Q: What does PBEsol give for tetragonal Mg2CoPtCu4 in I4/mmm (remark: not the ground state)?
A: The average volume per atom is 13 Å³ per atom.

Task: estimate the PET-MAD-S 1.6 (machine-learned potential) result for orthorhombic NbZrW in Imma.
Answer: average volume per atom 19 Å³ per atom

Q: What does HSE06 give for rhombohedral Zr2GaAl3 in R-3m?
A: The average volume per atom is 17 Å³ per atom.

Task: estimate the PBEsol result for hexagonal MgV4AlC2 in P-6m2.
Answer: average volume per atom 12 Å³ per atom